Q: What does r2SCAN+D3(BJ) give for BaHN (Pnma) (remark: doubtful)?
A: The hole mass (harmonic mean over directions) is 0.930 m_e.

Task: estimate the SevenNet-l3i5 (machine-learned potential) result for CuCdSr4P2As2 (Pm).
Answer: volume 29.0 Å³ per atom